First-principles data

crystal & case & theory & remark & standard electrode potential relative to the standard hydrogen electrode (SHE) [V] \\
\hline
aqueous half-reaction [Cu(CHO2)(H2O)5]⁺ + e⁻ ⇌ [Cu(CHO2)(H2O)2] + 3 H2O & ligand, in any protonation state: formate & ωB97M-V/SMD//B3LYP-D4 with no outer waters and a literature proton hydration energy & this method missed its lab check; the method's mean absolute error on like measurements is 0.49 V & 0.58 \\
the aqueous half-reaction [WO2Cl2(H2O)2] + H⁺ + e⁻ ⇌ [WOCl2(OH)(H2O)2] & - & ωB97M-V/C-PCM//B3LYP-D4 with no outer waters & the same calculation in ωB97M-V/SMD missed its lab check & 0.05 \\
aqueous half-reaction [FeCl(H2O)5]²⁺ + e⁻ ⇌ [FeCl(H2O)5]⁺ & - & r2SCAN-D4/SMD//B3LYP-D4 with no outer waters and a literature proton hydration energy & the same calculation in ωB97M-V/SMD missed its lab check; the method's mean absolute error on like measurements is 0.26 V & 0.72 \\
aqueous half-reaction [RuF3(OH)2(H2O)]⁻ + H⁺ + e⁻ ⇌ [RuF3(OH)(H2O)2]⁻ & - & r2SCAN-D4/SMD//B3LYP-D4 with no outer waters & the same calculation in ωB97M-V/SMD missed its lab check; the method's mean absolute error on like measurements is 0.26 V & -0.13 \\
aqueous half-reaction [MoO(OH)(H2O)4]²⁺ + e⁻ ⇌ [Mo(OH)3(H2O)3]⁺ & - & ωB97M-V/SMD//B3LYP-D4 with 12 explicit outer waters & the method's mean absolute error on like measurements is 0.19 V & 0.00 \\
half-reaction [Mo(OH)3(H2O)3]⁺(aq) + e⁻ → [Mo(OH)3(H2O)3](aq) & - & LC-ωPBE-D3(BJ)/SMD//B3LYP-D4 with no outer waters and a literature proton hydration energy & the same calculation in ωB97M-V/SMD missed its lab check; the method's mean absolute error on like measurements is 0.44 V & -0.62 \\
reduction half-cell [SnCl3(H2O)3]⁺ + 2 e⁻ ⇌ [SnCl3]⁻ + 3 H2O (aqueous) & - & r2SCAN-D4/SMD//B3LYP-D4 with 12 explicit outer waters & the method's mean absolute error on like measurements is 0.30 V & 0.05 \\
the aqueous half-reaction [SnF4(OH)2]²⁻ + 2 H⁺ + 2 e⁻ ⇌ [SnF4]²⁻ + 2 H2O & - & LC-ωPBE-D3(BJ)/SMD//B3LYP-D4 with no outer waters & the same calculation in ωB97M-V/SMD missed its lab check; the method's mean absolute error on like measurements is 0.44 V & -0.15 \\
half-reaction [Ru(SO4)(H2O)5]⁺(aq) + e⁻ → [Ru(SO4)(H2O)5](aq) & ligand, in any protonation state: sulfate & PBE0-D3(BJ)/SMD//B3LYP-D4 with 12 explicit outer waters & the method's mean absolute error on like measurements is 0.19 V; a structure keeps a stray imaginary mode & 0.10 \\
aqueous half-reaction [V(OH)(H2O)5]²⁺ + H⁺ + e⁻ ⇌ [V(H2O)6]²⁺ & - & PBE0-D3(BJ)/SMD//B3LYP-D4 with 12 explicit outer waters & the method's mean absolute error on like measurements is 0.19 V & -0.04 \\
aqueous half-reaction [MoO2Cl(OH)(H2O)2] + e⁻ ⇌ [MoOCl(OH)3(H2O)]⁻ & - & r2SCAN-D4/SMD//B3LYP-D4 with no outer waters and a literature proton hydration energy & the same calculation in ωB97M-V/SMD missed its lab check; the method's mean absolute error on like measurements is 0.26 V & -0.23 \\
aqueous half-reaction [Co(C2H7NO)(H2O)4]³⁺ + e⁻ ⇌ [Co(C2H7NO)(H2O)4]²⁺ & ligand, in any protonation state: ethanolamine & r2SCAN-D4/SMD//B3LYP-D4 with 12 explicit outer waters & the method's mean absolute error on like measurements is 0.30 V & 0.68 \\
the aqueous half-reaction [MoO2Cl(OH)(H2O)2] + H⁺ + e⁻ ⇌ [MoOCl(OH)2(H2O)2] & - & r2SCAN-D4/SMD//B3LYP-D4 with 12 explicit outer waters & the method's mean absolute error on like measurements is 0.30 V & -0.13 \\
half-reaction [VF2(H2O)4]⁺(aq) + e⁻ → [VF2(H2O)4](aq) & - & ωB97M-V/SMD//B3LYP-D4 with no outer waters and a literature proton hydration energy & this method missed its lab check; the method's mean absolute error on like measurements is 0.49 V & -0.68 \\
aqueous half-reaction [SnF3(OH)(H2O)2] + 2 e⁻ ⇌ [SnF3(OH)]²⁻ + 2 H2O & - & ωB97M-V/SMD//B3LYP-D4 with 12 explicit outer waters & the method's mean absolute error on like measurements is 0.19 V & -0.27 \\
aqueous half-reaction [Ce(HO2)2(H2O)5]²⁺ + e⁻ ⇌ [Ce(HO2)2(H2O)5]⁺ & ligand, in any protonation state: peroxide & r2SCAN-D4/SMD//B3LYP-D4 with 12 explicit outer waters & the method's mean absolute error on like measurements is 0.30 V; Ce's f orbital was held fixed, which can move it by several kJ/mol & 0.13 \\
aqueous half-reaction [MoO3Cl2(H2O)]²⁻ + H⁺ + e⁻ ⇌ [MoO2Cl2(OH)]²⁻ + H2O & - & LC-ωPBE-D3(BJ)/SMD//B3LYP-D4 with no outer waters & the same calculation in ωB97M-V/SMD missed its lab check; the method's mean absolute error on like measurements is 0.44 V & 0.36 \\
aqueous half-reaction [MoO2F3(OH)]²⁻ + H⁺ + e⁻ ⇌ [MoOF3(OH)2]²⁻ & - & ωB97M-V/SMD//B3LYP-D4 with no outer waters & this method missed its lab check; the method's mean absolute error on like measurements is 0.49 V & 0.30 \\
the aqueous half-reaction [VOF2(OH)(H2O)2] + e⁻ ⇌ [VOF2(OH)(H2O)]⁻ + H2O & - & PBE0-D3(BJ)/SMD//B3LYP-D4 with 12 explicit outer waters & the method's mean absolute error on like measurements is 0.19 V; a species may have a lower form & 1.13 \\
aqueous half-reaction [RuF(OH)4(H2O)]⁻ + H⁺ + e⁻ ⇌ [RuF(OH)3(H2O)2]⁻ & - & r2SCAN-D4/SMD//B3LYP-D4 with 12 explicit outer waters & the method's mean absolute error on like measurements is 0.30 V; a structure keeps a stray imaginary mode & 0.09 \\
aqueous half-reaction [Ni(OH)(H2O)5]²⁺ + H⁺ + e⁻ ⇌ [Ni(H2O)6]²⁺ & - & r2SCAN-D4/SMD//B3LYP-D4 with 12 explicit outer waters & the method's mean absolute error on like measurements is 0.30 V; a ligand is largely a radical, so the oxidation state is only formal & 2.19 \\
aqueous half-reaction [Ru(HO2)(H2O)5]³⁺ + e⁻ ⇌ [Ru(HO2)(H2O)5]²⁺ & ligand, in any protonation state: peroxide & PBE0-D3(BJ)/SMD//B3LYP-D4 with 12 explicit outer waters & the method's mean absolute error on like measurements is 0.19 V; a ligand is largely a radical, so the oxidation state is only formal & 1.30 \\
the aqueous half-reaction [Ru(NO3)(H2O)5]²⁺ + e⁻ ⇌ [Ru(NO3)(H2O)5]⁺ & ligand, in any protonation state: nitrate & ωB97M-V/SMD//B3LYP-D4 with no outer waters and a literature proton hydration energy & this method missed its lab check; the method's mean absolute error on like measurements is 0.49 V & 1.01 \\
aqueous half-reaction [Fe(NH3)(H2O)5]³⁺ + e⁻ ⇌ [Fe(NH3)(H2O)5]²⁺ & - & LC-ωPBE-D3(BJ)/SMD//B3LYP-D4 with no outer waters and a literature proton hydration energy & the same calculation in ωB97M-V/SMD missed its lab check; the method's mean absolute error on like measurements is 0.44 V & 1.77 \\
aqueous half-reaction [Ce(NH3)(H2O)8]⁴⁺ + e⁻ ⇌ [Ce(NH3)(H2O)8]³⁺ & - & r2SCAN-D4/SMD//B3LYP-D4 with no outer waters and a literature proton hydration energy & the same calculation in ωB97M-V/SMD missed its lab check; the method's mean absolute error on like measurements is 0.26 V; Ce's f orbital was held fixed, which can move it by several kJ/mol & 1.68 \\
aqueous half-reaction [Ir(NH3)5(H2O)]⁴⁺ + e⁻ ⇌ [Ir(NH3)5(H2O)]³⁺ & - & ωB97M-V/C-PCM//B3LYP-D4 with no outer waters and a literature proton hydration energy & the same calculation in ωB97M-V/SMD missed its lab check & 3.50 \\
aqueous half-reaction [VF4(H2O)2]⁻ + e⁻ ⇌ [VF4(H2O)2]²⁻ & - & r2SCAN-D4/SMD//B3LYP-D4 with no outer waters and a literature proton hydration energy & the same calculation in ωB97M-V/SMD missed its lab check; the method's mean absolute error on like measurements is 0.26 V & -2.19 \\
the aqueous half-reaction [Ru(NH2OH)(H2O)5]³⁺ + e⁻ ⇌ [Ru(NH2OH)(H2O)5]²⁺ & ligand, in any protonation state: hydroxylamine & PBE0-D3(BJ)/SMD//B3LYP-D4 with 12 explicit outer waters & the method's mean absolute error on like measurements is 0.19 V & 0.26 \\
aqueous half-reaction [AsO2(OH)2]⁻ + 2 H⁺ + 2 e⁻ ⇌ [AsO(OH)2]⁻ + H2O & - & r2SCAN-D4/SMD//B3LYP-D4 with no outer waters & the same calculation in ωB97M-V/SMD missed its lab check; the method's mean absolute error on like measurements is 0.26 V & 0.25 \\
the aqueous half-reaction [TeO(OH)5]⁻ + 2 H⁺ + 2 e⁻ ⇌ [TeO2(OH)]⁻ + 3 H2O & - & ωB97M-V/SMD//B3LYP-D4 with no outer waters & this method missed its lab check; the method's mean absolute error on like measurements is 0.49 V & 1.03 \\
aqueous half-reaction [Cu(C3H3NS)(H2O)5]²⁺ + e⁻ ⇌ [Cu(C3H3NS)(H2O)3]⁺ + 2 H2O & ligand, in any protonation state: thiazole & ωB97M-V/SMD//B3LYP-D4 with 12 explicit outer waters & the method's mean absolute error on like measurements is 0.19 V & 0.31 \\
electrode reaction [Ce(OH)3(H2O)4]⁺ + H⁺ + e⁻ ⇄ [Ce(OH)2(H2O)5]⁺ in aqueous media & - & r2SCAN-D4/SMD//B3LYP-D4 with 12 explicit outer waters & the method's mean absolute error on like measurements is 0.30 V; Ce's f orbital was held fixed, which can move it by several kJ/mol & 0.54 \\